First-principles data

Within r2SCAN+rVV10, orthorhombic Ca2Sn is found to have a hole mass in the heaviest direction of 1.23 mₑ, a holes' distance to the next band at their edge of 0.84 eV, an electrons' least distance to the next band, among the states near their edge of 0.00 eV, a holes' least distance to the next band, among the states near their edge of 0.71 eV, a mean mass of the heavier carrier of 0.35 mₑ and a contrast between the electrons' and the holes' directions of 35.1.

PbBrCl3 (P21/m) was studied in HSE06, where its theoretical band gap equals 2.93 eV.

Zr6N (P-31m) was studied in r²SCAN, where its density equals 6.43 g/cm³, its energy above competing phases equals 18 meV/atom, its cohesive energy equals 6.14 eV/atom and its states at Fermi level equals 0.84 per eV per atom.

Within HSE06, Ba2As2O7 (C2) is found to have a theoretical least direct gap of 5.66 eV.

Within an independent-particle absorption spectrum (r2SCAN, shifted to HSE06's gap), K16O7(O2) (Immm) is found to have a birefringence at 589 nm of 0.024, a refractive index at 589 nm of 1.73 and a theoretical height of the onset of absorption above the band gap of 0.52 eV.

B2S2O9 (C2) was studied in r2SCAN+rVV10, where its volume equals 10.4 Å³ per atom.

In the lab, BiTeI (P3m1) shows a density of 6.91 g/cm³. Within rev-vdW-DF2, BiTeI (P3m1) is found to have a density of 6.70 g/cm³ and an energy above competing phases of -32 meV/atom.

Br2O (Pna21) was studied in HSE06, where its theoretical least direct gap equals 2.67 eV.